Q: What does PBEsol ΔSCF on r2SCAN+rVV10 geometries give for an N atom (bonded to 2 C and Hf, and to Hf of the surface; N-C 1.47 Å, N-Hf 2.29 Å, N-surface Hf 2.22 Å) of intact adsorbed HfCp(NMe2)3 on bare monoclinic HfO2(001) (coverage 0.95 per nm²) (remark: not checked against measurements; the surface is metastable, as it has a lower form; partly dissociated, with a bond stretched by over 18%; a bond of the surface opens)?
A: The N 1s binding-energy shift relative to gas-phase HfCp(NMe2)3 (N bonded to 2 C and Hf), averaged over 3 atoms of this kind is 0.32 eV.

Q: What does r2SCAN ΔSCF on r2SCAN+rVV10 geometries give for an N atom (in C12H29N3Ta; bonded to C and Ta, and to Zr of the surface) of reacted Ta(NtBu)(NEt2)3 (split into C12H29N3Ta (on O and Zr) and C4H10N (on Zr)) on bare monoclinic ZrO2(-111) (coverage 0.56 per nm²) (remark: not checked against measurements; other products may be lower)?
A: The core-level N 1s binding-energy shift (relative to N bonded to C and Ta in gaseous Ta(NtBu)(NEt2)3) is 0.59 eV, the initial-state part of the N 1s shift (relative to N bonded to C and Ta in gaseous Ta(NtBu)(NEt2)3) is 1.65 eV and the final-state (screening) part of the N 1s shift (relative to N bonded to C and Ta in gaseous Ta(NtBu)(NEt2)3) is -1.06 eV.

Q: What does HSE06 ΔSCF on r2SCAN+rVV10 geometries give for an N atom (in C7H10HfN; bonded to 2 C and Hf; accepting an H bond from O) of the adsorbed product of the step O-Hf(C5H5)(NMe2)2* → O-Hf(C5H5)(NMeCH2)* + HNMe2 (earlier: HfCp(NMe2)3 binds at O-H and loses NMe2 as HNMe2) on hydroxylated α-cristobalite SiO2(101) (single silanols, 4.9 OH/nm²) (adsorbate coverage of 0.61 per nm²) (remark: not checked against measurements; the product may have lower forms)?
A: The N 1s binding-energy shift relative to gas-phase HfCp(NMe2)3 (N bonded to 2 C and Hf), averaged over 3 atoms of this kind is -0.09 eV.

Q: What does r2SCAN ΔSCF give for the Mg(Si)–Mg(Si) center in beta-trisilicon tetranitride (space group P6_3/m, no. 176) (charge -2, atom: N with 1 N at 1.58 Å, 1 Si at 1.76 Å and 2 Mg at 2.03 to 2.04 Å, 2.0 Å from the defect) (remark: such values missed their lab check)?
A: The ΔE_B(N 1s) relative to the same site in the perfect lattice is -0.29 eV, the N 1s core-level shift with respect to the site-averaged pristine bulk value is -0.60 eV, the initial-state term of ΔE_B(N 1s) (defective minus perfect crystal, same site) is -0.08 eV and the final-state contribution to the N 1s core-level shift relative to the same site in the perfect crystal is -0.21 eV.